crystal; space group; system; theory; remark; result
HfMo2O18TiW2; I4mm, no. 107; -; r2SCAN meta-GGA; doubtful: the cells may be in different spin or electronic states, so their differences needn't come from the stated change; largest spin moment on one atom 1.253 μB
C3Hf2Zr; P-3m1, no. 164; V_{Zr}×, 36-atom cell, μi = μi(pure element); mBEEF; doubtful: it includes the strain energy of another functional's geometry; defect formation energy 9.61 eV
HfTiTaPd; P4mm; (110) surface, 4.6 Å film; GGA-PBEsol; -; surface energy 2.05 J/m2
ScSbO4; C2/c; neutral O vacancy (next to 2 Sb and 1 Sc), 24-atom cell; r2SCAN meta-GGA; -; "mean outward shift of the defect site's first shell of neighbours 0.018 Å; largest shift of a host atom 0.397 Å"
BiCs2F6(111); Fm-3m, no. 225; film thickness 5.4 Å; r²SCAN+SOC; -; work function 5.45 eV
Ta2Mn; I4/mmm; neutral Mn vacancy, 27-atom cell, Ta-rich; r²SCAN+SOC; -; defect formation energy 1.86 eV
InO4P; I-4, no. 82; V_{P}×, simulation box of 30 atoms; GGA-PBEsol; doubtful: two programs disagree under PBEsol; net spin moment of the cell 1 μB
NbRu3Si2; P4/mmm, no. 123; Ru_{Si}×, simulation box of 24 atoms; GGA-PBEsol; doubtful; density of states within about 0.4 eV of the Fermi level 0.614 states/eV per atom
Au3BaGe; P4/nmm, no. 129; -; SevenNet-0 (machine-learned potential); doubtful: it relaxed to a cell whose proportions differ from the given one's by over 8%; bulk modulus 55 GPa
TiSnSSe3; -; sheet; MS-PBEl; -; density of states within about 0.4 eV of the Fermi level 0.206 states/eV per atom
CoNi3Pt2(010); Cm, no. 8; film thickness 7.9 Å; r2SCAN meta-GGA; -; "mean distance to the nearest neighbour 2.478 Å; distance between the film's outermost nuclei 6.603 Å; shortest distance between two atoms 2.415 Å"
Rh2Sn4Zn; R-3m, no. 166; Ga_{Zn}, 1 out of 4; DFT-LDA; doubtful: it includes the strain energy of another functional's geometry; substitution energy -0.26 eV